CoNiSn2 in Pnnm by r2SCAN+rVV10 (remark: doubtful: it includes the strain energy of another functional's geometry) → formation energy -0.09 eV/atom
rhombohedral AgCu<sub>3</sub>Se<sub>2</sub> in R-3m by LAK (remark: doubtful: it includes the strain energy of another functional's geometry) → formation energy -0.06 eV/atom